Simulation summary

At the B2GP-PLYP-D3(BJ)//ωB97X-D3(BJ) level, the SiCl2Br + Br⁺ + 2e⁻ channel in the electron ionization of gas-phase SiCl2Br2 (remark: not checked against measurements) shows a thermochemical threshold energy at 0 K of 15.48 eV. According to ωB97M-V//ωB97X-D3(BJ), the electron-attachment-induced fragmentation of vapor-phase SFBr into SBr⁻ and neutral F (remark: not checked against measurements) has a thermochemical threshold energy at 0 K of 0.99 eV. At the CCSD(T)//ωB97X-D3(BJ) level, the gas-phase dissociative ionization e⁻ + ZrCpMe → ZrMe⁺ + Cp + 2 e⁻ (remark: not checked against measurements) shows a thermochemical threshold energy at 0 K of 10.89 eV. According to CCSD(T)//ωB97X-D3(BJ), the gas-phase dissociative ionization e⁻ + AlH2(OH) → AlH(OH) + H⁺ + 2 e⁻ (remark: not checked against measurements) has a thermochemical threshold energy at 0 K of 17.20 eV. According to CCSD(T)//ωB97X-D3(BJ), the gas-phase dissociative electron attachment e⁻ + SnMe2(NH2) → SnMe(NH2) + CH3⁻ (remark: not checked against measurements) has a thermochemical threshold energy at 0 K of 1.14 eV. According to r²SCAN-D4//ωB97X-D3(BJ), the gas-phase dissociative ionization e⁻ + CHF3 → CHF2⁺ + F + 2 e⁻ has a thermochemical threshold energy at 0 K of 14.10 eV. According to CCSD(T)//ωB97X-D3(BJ), the VBr3 + Br⁺ + 2e⁻ channel in the electron ionization of gas-phase VBr4 (remark: not checked against measurements; some of this molecule's thresholds have a large triples correction) has a thermochemical threshold energy at 0 K of 14.32 eV. According to B2GP-PLYP-D3(BJ)//ωB97X-D3(BJ), the gas-phase dissociative ionization e⁻ + RuHCl2 → RuCl2 + H⁺ + 2 e⁻ (remark: not checked against measurements) has a thermochemical threshold energy at 0 K of 15.80 eV.